## octafluorocyclobutane adsorbed on fluorinated monoclinic ZrO2(-111), with 18.0 F per nm², coverage 0.75 per nm², intact
r²SCAN+rVV10 results
remark: the surface is metastable, as it has a lower form
shortest F-Zr bond length between adsorbate and surface: 2.82 Å
largest Δr(C–F) upon adsorption: 0.026 Å